First-principles data

interstitial C near the nitrided SiO₂/4H-SiC(11-20) interface (0.1 Å deep in amorphous SiO₂ measured from interface 2, +2 state with 1 H, 1 N and 1 Si neighbours, -2 state with 1 O and 2 Si neighbours) was studied in DFT-HSE06 (remark: one site in one model; one charge is only metastable; includes a wider rearrangement of the stack; its rebonding leaves an atom further out short of a bond; the defect moves or rebonds away from this site; this method missed its lab check; includes rebonding), where its mass-weighted displacement ΔQ between the charge states (0/-1) equals 21.2 amu^½ Å.
An Au–N defect pair (Au_Si–N_Si) in silicon (μ_tot(q = 0) = 2 μB, μ_tot(q = -1) = 1 μB) was studied in HISS (remark: the spin is unsure), where its mass-weighted displacement ΔQ between the charge states (0/-1) equals 2.45 amu^½ Å and its largest displacement of an atom between the charge states (0/-1) equals 0.13 Å.
A substitutional Mo impurity at the Al site (Mo_Al) in alpha-alumina (spin magnetic moments of 0 and 1 μB in charge states -3 and -4, respectively, metastable in charge state -3) was studied in HISS (remark: a lower electronic state was found; an unsure charge correction), where its mass-weighted displacement ΔQ between the charge states (-3/-4) equals 1.18 amu^½ Å and its largest displacement of an atom between the charge states (-3/-4) equals 0.10 Å.
A pair made of a substitutional As impurity at the Si site and a substitutional vanadium impurity at the Si site in 4H-silicon carbide (Si_h–Si_k site pair, M(q = +2) = 0 μ_B, M(q = +1) = 1 μ_B) was studied in DFT-r2SCAN (remark: the pair isn't bound at some charges), where its mass-weighted displacement ΔQ between the charge states (+2/+1) equals 0.62 amu^½ Å and its largest displacement of an atom between the charge states (+2/+1) equals 0.06 Å.
Within HISS, interstitial O in wurtzite AlN (P63mc) (net spin 1 μB at charge -1 and 0 μB at charge -2, in a metastable form at charge -2) (remark: one charge is never the lowest (negative U)) is found to have a mass-weighted displacement ΔQ between the charge states (-1/-2) of 3.41 amu^½ Å and a largest displacement of an atom between the charge states (-1/-2) of 0.64 Å.
A substitutional Ti impurity at the Mg site (Ti_Mg) in magnesium oxide (μ_tot(q = +1) = 1 μB, μ_tot(q = 0) = 2 μB) was studied in DFT-r2SCAN, where its mass-weighted displacement ΔQ between the charge states (+1/0) equals 1.12 amu^½ Å and its largest displacement of an atom between the charge states (+1/0) equals 0.12 Å.
Within DD-r²SCAN, a vacancy of Zr in ZrSiO4 (I41/amd) (net spin 2 μB at charge +2 and 1 μB at charge +1) is found to have a mass-weighted displacement ΔQ between the charge states (+2/+1) of 2.48 amu^½ Å and a largest displacement of an atom between the charge states (+2/+1) of 0.19 Å.
Within DD-r²SCAN, a N–vacancy defect pair (N_O–v_O) in m-hafnium oxide (first O site 4-coordinate by Hf, mean 2.20 Å, second O site 3-coordinate by Hf, mean 2.08 Å, spin-only moments 1 μB (charge +2) and 0 μB (charge +1), charge +2 in a higher-lying local minimum) (remark: one charge is never the lowest (negative U)) is found to have a mass-weighted displacement ΔQ between the charge states (+2/+1) of 3.70 amu^½ Å and a largest displacement of an atom between the charge states (+2/+1) of 0.15 Å.
A substitutional La impurity at the Zr site (La_Zr) in HZO (Pc) (μ_tot(q = +1) = 2 μB, μ_tot(q = 0) = 1 μB) was studied in DFT-r2SCAN (remark: the same atoms are lower as another defect; one charge would lose its carrier to a band), where its mass-weighted displacement ΔQ between the charge states (+1/0) equals 2.56 amu^½ Å and its largest displacement of an atom between the charge states (+1/0) equals 0.19 Å.